According to ωB97X-D3(BJ), gaseous MeCp (name: methylcyclopentadienyl radical) has a sum of Hirshfeld atomic charges in the CH3 group of 0.06 e, a Hirshfeld charge on the C atom not bonded to H of 0.03 e, a minimum Hirshfeld charge on a single CH group of -0.06 e, a highest Hirshfeld charge on any CH group of 0.02 e, an unpaired spin population on the CH3 group from Hirshfeld analysis of 0.08 and a Hirshfeld Nα − Nβ for the C atom bearing no H of 0.38. At the ωB97X-D3(BJ) level, gaseous MeNO2 (name: nitromethane) shows a sum of Hirshfeld atomic charges in the CH3 group of 0.19 e, a Hirshfeld charge q(N) of 0.21 e and a Hirshfeld charge on each O atom of -0.20 e. According to ωB97X-D3(BJ), gaseous MeSH (name: methanethiol) has a sum of Hirshfeld atomic charges in the CH3 group of 0.03 e and a sum of Hirshfeld atomic charges in the SH group of -0.03 e. At the ωB97X-D3(BJ) level, gaseous CF3CF2CH3 (name: 1,1,1,2,2-pentafluoropropane) shows a sum of Hirshfeld atomic charges in the CH3 group of 0.07 e, a lowest Hirshfeld charge q(C) among C atoms with no bonded H neighbors of 0.10 e, a highest Hirshfeld (stockholder) charge on any C without a bound H of 0.19 e, a lowest F Hirshfeld atomic charge of -0.08 e and a most positive Hirshfeld charge on a single F atom of -0.07 e. According to ωB97X-D3(BJ), gaseous EtSH (name: ethanethiol) has a sum of Hirshfeld atomic charges in the CH3 group of 0.01 e, a sum of Hirshfeld atomic charges in the CH2 group of 0.01 e and a sum of Hirshfeld atomic charges in the SH group of -0.02 e. At the ωB97X-D3(BJ) level, gaseous nBuOH (name: 1-butanol) shows a sum of Hirshfeld atomic charges in the CH3 group of 0.00 e, a minimum Hirshfeld charge on a single CH2 group of 0.00 e, a highest Hirshfeld charge on any CH2 group of 0.07 e and a sum of Hirshfeld atomic charges in the OH group of -0.08 e. At the ωB97X-D3(BJ) level, gaseous CF3OCH3 (name: methyl trifluoromethyl ether) shows a sum of Hirshfeld atomic charges in the CH3 group of 0.16 e, a Hirshfeld charge q(O) of -0.17 e, a Hirshfeld charge on the C atom not bonded to H of 0.27 e, a lowest F Hirshfeld atomic charge of -0.09 e and a most positive Hirshfeld charge on a single F atom of -0.08 e. At the ωB97X-D3(BJ) level, gaseous Htfac⁻ (doublet, anion of: trifluoroacetylacetone (enol)) shows a sum of Hirshfeld atomic charges in the CH3 group of -0.05 e, a Hirshfeld charge on the O atom not bonded to H of -0.37 e, a minimum F atomic spin population (Hirshfeld) of 0.01, a maximum Hirshfeld spin population ρs(F) of 0.03, a lowest Hirshfeld spin population on one C atom that bears no H of 0.07 and a highest Hirshfeld spin population on one C atom that bears no H of 0.35. According to ωB97X-D3(BJ), gaseous nPrSH (name: 1-propanethiol) has a sum of Hirshfeld atomic charges in the CH3 group of 0.00 e, a partial charge per CH2 group (Hirshfeld) of 0.00 e and a sum of Hirshfeld atomic charges in the SH group of -0.01 e. At the ωB97X-D3(BJ) level, gaseous C2H5I (name: iodoethane) shows a sum of Hirshfeld atomic charges in the CH3 group of 0.02 e, a sum of Hirshfeld atomic charges in the CH2 group of 0.02 e and a Hirshfeld charge q(I) of -0.04 e. According to ωB97X-D3(BJ), gaseous CH3CHF2 (name: 1,1-difluoroethane) has a sum of Hirshfeld atomic charges in the CH3 group of 0.05 e, a sum of Hirshfeld atomic charges in the CH group of 0.17 e and a Hirshfeld charge on each F atom of -0.11 e. According to ωB97X-D3(BJ), gaseous CH3CO⁺ (singlet, cation of: acetyl radical) has a sum of Hirshfeld atomic charges in the CH3 group of 0.46 e, a Hirshfeld charge on the C atom not bonded to H of 0.46 e and a Hirshfeld charge q(O) of 0.08 e.